Computed values

When monoclinic Co5 Ti1 (Cm) is calculated with DFT (PBEsol), the average volume per atom is 10.9 Å3/atom.